* (1-102) face of alpha-phase Al2O3, hydroxylated to 4.1 terminally bound and 4.1 bridge-bonded OH per nm², surface Al atom (bonded to 5 O, and to S of the adsorbate; 1.5 Å below the adsorbate-free surface's top heavy atom) beside reacted EtSH (split into C2H5S (on Al) and H (on O)), adsorbed at a surface density of 0.82 × 10¹⁴ per cm²: HSE06 ΔSCF on r²SCAN+rVV10 geometries (remark: its lab check passed, but had no case like this; other products may be lower) core-level Al 2p3/2 binding-energy shift (relative to the substrate's own line) 0.03 eV
* 4H-SiC (space group P63mc), Cl on C's site next to P on Si's site, 4H polytype, charge +2, Cs symmetry, local vibrational mode: the highest of 3, mostly of atoms other than the defect's P, in a phonon gap: RPBE at r²SCAN's lattice (remark: its lab check passed, but had no case like this) harmonic wavenumber 697 cm-1
* amorphous multicomponent oxide with In, Ga and Zn cations in a mole ratio of 5:1:6, Zn atom (neighbours O at 1.93, 1.95 and 1.96 Å; H at 1.73 Å; nearest metal Zn at 3.00 Å; 1.73 Å from the defect) at an O vacancy holding one H (charge -1; as H on metal; the missing O was bonded to 2 In and 2 Zn; nearest metals Zn at 2.0 Å, In at 2.0 Å, Zn at 2.2 Å, In at 2.4 Å and Zn at 3.1 Å): LAK ΔSCF on r²SCAN geometries (remark: not checked against measurements; a learned potential made the glass; it may ionize in a larger cell; metals trap two of the electrons, and in HSE06 such forms are almost never as stable as charge +1; without the cell's charged background, about 0.2 eV higher per unit of positive charge) core-level Zn 2p binding-energy shift (relative to its element's mean in the defect-free film) 0.01 eV
* S at the Σ5 (210)[001] symmetric tilt grain boundary in bcc W, one solute atom per 0.90 nm²: DFT-r2SCAN (remark: only its sign was checked against measurements) Rice-Wang change in the work of separation per solute atom (negative if embrittling) (solute at its most stable site on either fracture surface) -2.65 eV, change in the work of separation per area (solute at its most stable site on either fracture surface) -0.47 J/m²
* regular Si-Si bond with added H near the interface of SiO2 on Si0.75Ge0.25(001) strained to Si, in the Si0.75Ge0.25, 1.6 Å away from interface 1: DFT-HSE06 (remark: one site in one model; its depth differs with its charge; this method missed its lab check) isotropic Ge-73 hyperfine coupling of the atom with the most spin (charge state 0) -138.9 MHz
* gas-phase dissociative ionization e⁻ + ZnEt(iPr) → Zn(iPr) + C2H5⁺ + 2 e⁻: CCSD(T)//ωB97X-D3(BJ) (remark: not checked against measurements) thermochemical threshold energy at 0 K 10.94 eV
* Mo3Si (space group Pm-3n), Cr3Si-type crystal, [010] shear loading on (001), cell otherwise free to relax: DFT-r2SCAN strain normal to the plane (at 21% shear strain) 1.9 %, strain normal to the plane (at 24.5% shear strain) 2.6 %, strain normal to the plane (at 28% shear strain) 3.6 %
* amorphous multicomponent oxide with In, Ga and Zn cations in a mole ratio of 1:3:6, Ga atom (bonded to 4 O; 2.73 Å from the defect) at interstitial H (charge +1; as a hydroxyl; nearest metals Zn at 2.5 Å, Ga at 2.7 Å, In at 2.8 Å, Zn at 3.0 Å and Zn at 3.1 Å): DFT-r2SCAN (remark: not checked against measurements; a learned potential made the glass; without the cell's charged background, about 0.2 eV higher per unit of positive charge; with the core hole its sign may differ) initial-state Ga 1s binding-energy shift (relative to its element's mean in the defect-free film) 0.07 eV, initial-state Ga 1s binding-energy shift (relative to the same atom without the defect) -0.18 eV
* Na-substituted perovskite KTaO3 (2 Na on K sites per 8 formula units), single SQS cell clamped at its stress-free shape and volume, P4/mmm space group, pseudocubic setting with a ≤ b ≤ c, one domain, T = 0 K: DFT-PBEsol (remark: the same calculation in r2SCAN+rVV10 missed its lab check; the soft mode is very sensitive to the pseudopotentials) permittivity between fields of ±1 MV/cm (along c) 170, polarization induced by 1 MV/cm (along c) 14.93 μC/cm², energy density stored at 1 MV/cm (along c) 5.17 J/cm³
* a single O adatom on bare wurtzite ZnO(10-10): rev-vdW-DF2 (remark: the same calculation in r2SCAN+rVV10 missed its lab check on barriers; the search for paths was incomplete; assumes that the spin changes freely along the path) hopping diffusion barrier in the easiest direction 0.756 eV
* amorphous multicomponent oxide with In, Ga and Zn cations in a mole ratio of 1:3:2, O atom (bonded to 1 In and 2 Zn; 3.91 Å from the defect) at an O vacancy with one H 3.6 Å away (charge -1; as H on metal; the missing O was bonded to 1 Ga and 3 Zn; the metals nearest to the vacant site are Zn at 1.2 Å, Ga at 1.6 Å, Zn at 2.4 Å, Ga at 3.0 Å and Ga at 3.5 Å): DFT-r2SCAN (remark: such values missed their lab check; a learned potential made the glass; metals trap two of the electrons, and in HSE06 such forms are almost never as stable as charge +1) quadrupole coupling C_Q of ¹⁷O 5.04 MHz, field-gradient asymmetry η 0.75
* bare Ir(111), surface Ir atom (bonded to 9 Ir, and to N of the adsorbate; 0.1 Å above the adsorbate-free surface's top heavy atom) beside intact adsorbed HNEt2, coverage 0.98 per nm²: PBEsol ΔSCF on r²SCAN+rVV10 geometries (remark: its lab check passed, but had no case like this) core-level Ir 4f7/2 binding energy (from the Fermi level, calibrated to one measured line) 60.66 eV, core-level Ir 4f7/2 binding-energy shift (relative to the substrate's own line) -0.14 eV
* I2/D0_23-ZrAl3(110) (Al-terminated): rev-vdW-DF2 (remark: this method missed its lab check on binding energies; some starts fell apart, so it may be short-lived) harmonic free energy of adsorption at 10 Pa (200 °C) -0.39 eV, harmonic free energy of adsorption at 10 Pa (300 °C) -0.16 eV, harmonic free energy of adsorption at 10 Pa (400 °C) 0.07 eV
* Mn at the (11-24)[1-100] symmetric tilt grain boundary of hcp Ru, solute coverage of one atom per 0.65 nm²: DFT-r2SCAN (remark: not checked against measurements; the host has moments that may be an artifact) free-surface segregation energy from a substitutional site in bulk Ru (negative if bound) (solute at its most stable site on either fracture surface) -1.22 eV
* rhombohedral perovskite AlLaO3, lanthanum vacancy, spin state with total moment 4 μB for defect charge +1 and 3 μB for defect charge 0: DFT-HSE06 (remark: the spin is unsure; from an extrapolated curve; such values missed their lab check) relaxation energy (charge +1, from the geometry of charge 0) 0.84 eV, Huang Rhys factor (charge +1, from the geometry of charge 0) 26
* B1 MgO with 2 of its Mg atoms replaced by B and 1 Mg site left vacant, in 16 formula units, putative ground state (lowest found), stress-free, Fmm2: HSE06 on r²SCAN+rVV10 geometries (remark: not checked against measurements) calculated band gap 6.15 eV
* gas-phase dissociative ionization e⁻ + AlMe2(NMe2) → AlMe2 + NMe2⁺ (rearranged) + 2 e⁻: PBE0-D3(BJ)//ωB97X-D3(BJ) (remark: not checked against measurements) thermochemical threshold energy at 0 K 9.74 eV
* intermediate in the gas-phase ligand-exchange reaction ScBr3 + TiCl4 → ScBr2Cl + TiBrCl3, singlet, with both the reactant and the product bonds: ωB97M-V//ωB97X-D3(BJ) (remark: not checked against measurements) enthalpy at 298 K relative to the separated reactants -74.3 kJ/mol
* GaN, gallium-site manganese paired with gallium-site boron, charge 0, spin 2, about C1 symmetry, nucleus: Ga with 4 N at 1.95 to 1.96 Å, 3.18 Å from the atom with the most spin: PBEsol on HSE06 geometries net spin on the atom (in its Voronoi cell) 0.011 electrons
* amorphous HfAl2O5, reaction Hf-O + NH3 → Hf-NH2 + H-O of one molecule with one Hf-O bond, at one 1.95 Å bond picked for a low transition state, with the attacked Hf bonded to 6 O, and the leaving O to 1 Al and 1 Hf at an angle of 161° to the bond: r²SCAN+rVV10 (remark: a learned potential made the glass; other bonds change too; the attacked bond doesn't fully break; includes a lasting rearrangement of the glass) zero-point correction to the transition-state energy (relative to the free gas and the empty glass) 0.04 eV, zero-point correction to the reaction energy (from the free gas and the empty glass) 0.14 eV
* a-HfO2 (6.7 F/nm²), surface Hf atom (bonded to 3 O and 3 F, and to F of the adsorbate; 2.7 Å below the adsorbate-free surface's top heavy atom) beside intact adsorbed XeF2, adsorbed at a surface density of 0.84 × 10¹⁴ per cm²: PBEsol ΔSCF on r²SCAN+rVV10 geometries (remark: its lab check passed, but had no case like this; one small patch, and a learned potential made the glass; the surface is metastable, as it has a lower form; its calibration, in a metal, may not carry over; at best metastable, as a reacted form is lower; less sure for a transition metal in a compound) core-level Hf 4f7/2 binding energy (from the vacuum level of the adsorbate-free surface, calibrated to one measured line) 22.34 eV
* zinc blende AlN with Zn on 4.17% of the cation sites and Ge on 4.17% of the cation sites, stress-free, one quasi-random Al44Zn2Ge2N48 cell: DFT-PBEsol (remark: not checked against measurements) lattice constant a 4.387 Å
* bare NiAl(110) surface, intact adsorbed WOCl4, adsorbed at a surface density of 1.08 × 10¹⁴ per cm²: r²SCAN on r²SCAN+rVV10 geometries (remark: partly dissociated, with a bond stretched by over 18%) work function with the adsorbate 5.53 eV
* the reaction Rh(C2H4)2(acac)* → Rh(CH3C(O)CHC(CH2)O)(C2H4)2* + H* on Rh(111) precovered with 10.2 H per nm², 1.57 nm² cell, acac: acetylacetonate: rev-vdW-DF2 (remark: this method missed its lab check on clean surfaces' barriers) activation barrier from the adsorbed reactant 0.51 eV, energy of the transition state less that on the clean surface, both relative to the gas 0.41 eV